Computed values

* orthorhombic lead metastannate [Cmcm, no. 63], (110) surface, 6.2 Å film: DFT-PBEsol ionization potential 5.5 eV
* ZnCdHg2I8 [I-42m]: PET-OMAD-S+D3(BJ) (machine-learned potential) G_VRH 7.84 GPa, Young's modulus (Voigt–Reuss–Hill average) 20.82 GPa, max. Γ phonon freq. (computed cell) 197.6 cm^-1, ΔH_mix relative to CdHgI₄ (P4̄m2) and ZnHgI₄ (P4̄m2) -1.147 meV atom⁻¹
* β-germanium nitride [P6₃/m, no. 176], neutral missing Ge atom, 28-atom cell, Ge-rich: DFT-PBE (remark: doubtful: it includes the strain energy of another functional's geometry) E_f 8.0 eV
* rhombohedral PtBiSb [R3, no. 146], substitutional In impurity at the Sb site (site 2 of 2), 1 in 8: TPSS electronic density of states near the Fermi level (within about 0.4 eV) 0.355 states/eV per atom